compound	symmetry	case	method	remark	result
CoAuIn3	P3m1	Sn substituting for In (9-fold site), 1 in 18	PBEsol	-	density of states within about 0.4 eV of the Fermi level 0.380 states/eV per atom
LaCu3	P63/mmc	-	BEEF-vdW	-	density of states within about 0.4 eV of the Fermi level 0.574 states/eV per atom
ZrNbSnS6	P3m1	Se substituting for S (site 5 of 6), 1 in 24	r2SCAN+D3(BJ)	-	density of states within about 0.4 eV of the Fermi level 0.262 states/eV per atom
Th3P4-type La₃Se₄	-	substitutional P impurity at the Se site (P(Se)), 6.25% P doping	PBEsol	-	density of states within about 0.4 eV of the Fermi level 0.626 states/eV per atom
Cr2B	I4/mcm	-	TASK	-	density of states within about 0.4 eV of the Fermi level 0.724 states/eV per atom
mitrofanovite Pt₃Te₄	-	substitutional Se impurity at the Te site (Se(Te)) (site 1 of 2), 1 out of 16	r2SCAN+D3(BJ)-ATM	-	density of states within about 0.4 eV of the Fermi level 0.312 states/eV per atom
Ta₃Nb₄N₇	Amm2, No. 38	substitutional O impurity at the N site (O(N)) (site 1 of 7), 14.3% O doping	HSE12s	-	density of states within about 0.4 eV of the Fermi level 0.139 states/eV per atom
Ga3AlP2Sb2	R3m	-	r2SCAN	-	density of states within about 0.4 eV of the Fermi level 0.039 states/eV per atom
Ca₂AgZn₄Ge₃	P-4m2, No. 115	neutral Zn-on-Ca antisite (Zn(Ca)), 30 atoms/cell	r2SCAN	-	density of states within about 0.4 eV of the Fermi level 0.239 states/eV per atom
Ag5Al3	P-4m2	-	r2SCAN	-	density of states within about 0.4 eV of the Fermi level 0.251 states/eV per atom
Sr₃LiPd₃	Cmcm, No. 63	-	optB88-vdW	-	density of states within about 0.4 eV of the Fermi level 0.430 states/eV per atom
Co₂AlSi₂	P-3m1, No. 164	-	r2SCAN+rVV10	-	density of states within about 0.4 eV of the Fermi level 0.319 states/eV per atom
delafossite PdCoO₂	R-3m, No. 166	substitutional Rh impurity at the Pd site (Rh(Pd)), 14.3% Rh doping	r2SCAN	-	density of states within about 0.4 eV of the Fermi level 0.196 states/eV per atom
ordered NbRhAs₀.₅P₀.₅	P2₁/m, No. 11	-	BEEF-vdW	-	density of states within about 0.4 eV of the Fermi level 0.660 states/eV per atom; energy of mixing from NbRhP and NbRhAs in the Pnma structure 1.122 meV/atom
CrRu5	Cm	neutral Ru vacancy (site 2 of 5), 36-atom cell	r2SCAN	-	density of states within about 0.4 eV of the Fermi level 0.915 states/eV per atom
BaNbAs	P4/nmm	neutral Ba vacancy, 24-atom cell	r2SCAN	-	density of states within about 0.4 eV of the Fermi level 0.445 states/eV per atom
CrAu₁₂In₃	P4/mmm, No. 123	neutral interstitial O atom (Oᵢ), 32 atoms/cell	PBEsol	-	density of states within about 0.4 eV of the Fermi level 0.365 states/eV per atom; spin polarisation near the Fermi level 1.32 %; net spin moment of the cell 8.221 μB; largest spin moment on one atom 3.678 μB
Ta5B2P	Fmmm	Co substituting for Ta (4-fold site), 1 in 20	PBEsol	-	density of states within about 0.4 eV of the Fermi level 0.306 states/eV per atom; spin polarisation near the Fermi level -5.47 %; net spin moment of the cell 0.552 μB; largest spin moment on one atom 0.483 μB
Sc₁₀In₃Te₃	P-62m, No. 189	neutral Sc vacancy (V(Sc)) (next to 3 In, 2 Sc and 3 Te), 32 atoms/cell	HSE06	-	density of states within about 0.4 eV of the Fermi level 0.521 states/eV per atom
La₂Pt₄Al₃Sn	P-4m2, No. 115	-	rev-vdW-DF2	-	density of states within about 0.4 eV of the Fermi level 0.576 states/eV per atom
TaW₅Mo₂	Pbam, No. 55	neutral W-on-Ta antisite (W(Ta)), 32 atoms/cell	PBEsol	-	density of states within about 0.4 eV of the Fermi level 0.481 states/eV per atom
La₂Pt₃Sn	P6₃/mmc, No. 194	neutral Pt vacancy (V(Pt)) (next to 3 Pt), 36 atoms/cell	r2SCAN	-	density of states within about 0.4 eV of the Fermi level 0.604 states/eV per atom
Mg₆BiSbN	F-43m, No. 216	-	r2SCAN	-	density of states within about 0.4 eV of the Fermi level 0.394 states/eV per atom; energy of mixing from Mg6Bi2N and Mg6Sb2N in the Fm-3m structure 3.218 meV/atom
Y₅Ni₂As	Fmmm, No. 69	neutral native Y interstitial (Yᵢ), 32 atoms/cell	HSE06	-	density of states within about 0.4 eV of the Fermi level 0.623 states/eV per atom
AlB₅P₅As	Pm, No. 6	neutral P vacancy (V(P)) (site 2 of 5), 24 atoms/cell	PBEsol	doubtful: the cell, or its vacuum, may be too small for this result	density of states within about 0.4 eV of the Fermi level 0.149 states/eV per atom
Cd2Si	Fm-3m	-	r2SCAN	-	density of states within about 0.4 eV of the Fermi level 0.201 states/eV per atom
Mg3Ga	Pmmn	Al substituting for Ga, 1 in 8	HSE06	doubtful	density of states within about 0.4 eV of the Fermi level 0.357 states/eV per atom
CaPtP	P-6m2	Ag substituting for Pt, 12.5% Ag	PBEsol	-	density of states within about 0.4 eV of the Fermi level 0.391 states/eV per atom
HfTi2PtAu2Al3	Amm2	-	r2SCAN	-	density of states within about 0.4 eV of the Fermi level 0.451 states/eV per atom
W₃VS₄Se₄	Cm, No. 8	neutral S-on-Se antisite (S(Se)) (site 4 of 4), 24 atoms/cell	HSE06+D3(BJ)	doubtful: the cells may be in different spin or electronic states, so their differences needn't come from the stated change	density of states within about 0.4 eV of the Fermi level 0.171 states/eV per atom
ordered Hf₂.₅Zr₀.₅CN₂	P-3m1, No. 164	neutral Hf vacancy (V(Hf)) (site 2 of 3), 36 atoms/cell	WC	-	density of states within about 0.4 eV of the Fermi level 0.226 states/eV per atom
Pd2Sn	P-62m	-	r2SCAN	-	density of states within about 0.4 eV of the Fermi level 0.292 states/eV per atom